Computed values

A Co atom (bonded to 5 C and Co; one of 2 alike) of intact adsorbed dicobalt hexacarbonyl tert-butylacetylene on fluorinated (-111) surface of monoclinic HfO2 with 18.3 F atoms per nm² (coverage 0.76 per nm²) was studied in HSE06 ΔSCF on r2SCAN+rVV10 geometries (remark: not checked against measurements; the surface is metastable, as it has a lower form; a bond of the surface opens; less sure, as electrons probably drifted into a level that the hole pulls down; less sure for a transition metal in a compound), where its core-level Co 2p3/2 binding-energy shift (relative to Co bonded to 5 C and Co in gaseous CCTBA) equals 0.05 eV.
acetylacetone in its enol form on bare Au(111) (coverage 0.86 per nm², intact) was studied in r2SCAN+rVV10 (remark: the real surface's reconstruction is left out), where its surface distortion energy equals 0.01 eV, its ΔE_def of the adsorbate equals 0.02 eV, its interaction term of the adsorption energy, with adsorbate and surface in their deformed geometries equals -0.88 eV and its nonlocal dispersion component of E_ads equals -0.54 eV.